[r2SCAN] Ir5Ge7 (No. 107), neutral vacancy on the germanium sublattice (site 1 of 3), 36-atom simulation cell, Ge-rich chemical potentials: defect formation energy = 2.3 eV